According to DD-RSH-CAM, the neutral As self-interstitial in CaMg2PAs (space group P3m1) (30-atom simulation cell) has a calculated largest eigenvalue gap in the neighborhood of the Fermi level of 1.110 eV, a calculated HOMO-LUMO gap of 0.000 eV, a M_tot per cell of 1 Bohr magnetons and a highest spin moment of any atom of 0.211 Bohr magnetons.